Computed values

r²SCAN predicts that orthorhombic ScNbSi [Pnma] has a formation energy per atom of -0.64 eV atom⁻¹. r²SCAN gives Sr2NiNbO6 [I4/m] (remark: the magnetic order is undecided) a maximum local magnetic moment of 0.92 Bohr magnetons, a spontaneous magnetization of 0.00 T, an absolute DOS spin polarization at EF of 0.00 % and a lowest energy among non-FM spin configurations, referenced to FM of -1 meV per magnetic atom. r²SCAN+rVV10 predicts that orthorhombic K2NaInSb2 [Cmce] has a direction-averaged CLTE at 300 K (full QHA with r2SCAN) of 26.2 ppm/K and a percentage of the positive CTE contribution offset by negative-Grüneisen modes at 300 K (r2SCAN) of 0.00 %. r²SCAN gives monoclinic Sc5SbTe5 [C2/m] a mass density of 5.41 g/cm3, a decomposition energy ΔEd (compound minus competing phases) of 28 meV per atom, an atomization energy per atom of 4.44 eV atom⁻¹ and an electronic DOS g(EF) of 0.42 per eV per atom. r²SCAN predicts that trigonal NiHf2N2 [P-3m1] has an incompressibility of 137 GPa. r²SCAN gives a (116)-oriented tetragonal HfNi2Al5 surface [I4/mmm] (spin-paired calculation) a specific surface energy of 1.84 J/m^2. G0W0 with spin-orbit coupling gives orthorhombic Y2SeS2 [Pnma] a calculated band-gap energy of 1.74 eV. r²SCAN predicts that monoclinic LaOsSi2 [P2_1/m] has a shear modulus of elasticity of 66.7 GPa and a Young's modulus of 171 GPa.